Simulation summary

1T-ZrTe2 in P-3m1, Y substituting for Zr, 1 in 9 | LDA (remark: doubtful: it includes the strain energy of another functional's geometry) | energy of substitution: -0.59 eV